Simulation summary

At the GGA-PBE level, cubic BaO₃Zr (No. 221) (-3% isotropic strain within the (001) plane) (remark: doubtful) shows a harmonic mean of the directional hole effective masses of 1.216 m_e. According to GGA-PBE, GeSn5N8 (Pm) has an arithmetic mean of the Voigt and Reuss shear moduli of 35.32 GPa, an E_Hill of 92.82 GPa, a ν_VRH of 0.314, an empirical Vickers hardness estimate of 5.334 GPa, a longitudinal wave speed c_L in a polycrystal of 4.785 km/s and a S-wave velocity of the polycrystalline material of 2.492 km/s. According to GGA-PBE, Cu₂HfSc (No. 123) (ε_[100] = +0.5%, uniaxial) has a mean density of states in a window of roughly ±0.2 eV centred on E_F of 1.145 states/eV per atom, an E_strain of 0.071 meV/atom and a σ (uniaxial, tension positive) of 0.246 GPa. At the r²SCAN level, NiPd (No. 221) shows a net spin moment of 0.6 μ_B/atom. According to PET-MAD-S 1.6 (machine-learned potential), AuCu₃Sn₄ (No. 51) (-2% isotropic strain within the (001) plane) has an E_strain of 5.466 meV/atom and a ⟨σ_∥⟩ (tension positive) of -2.238 GPa. According to GFN1-xTB (tight binding), a two-dimensional (2D) nanosheet of ordered Zr₀.₅Ti₀.₅SSe (uniaxial strain of +2% in the sheet plane, transverse to the shortest primitive vector) has an E_strain of 2.071 meV/atom and a σ_2D (uniaxial, tensile positive) of 0.855 N/m. At the PET-MAD-S 1.6 (machine-learned potential) level, GeSi3 (Fmm2) (-1% biaxial strain in the (100) plane) shows an atomic volume of 22 Å³/atom. At the GGA-PBE level, Al₂As₃Ga (No. 164) shows a theoretical density of 5.071 g/cm3, a mean nearest-neighbor separation of 2.661 angstrom, a unit-cell parameter a of 3.774 angstrom, a length of lattice vector c of 18.50 angstrom and a mean distance d_avg of the 6 nearest atoms from the As site of 2.669 angstrom.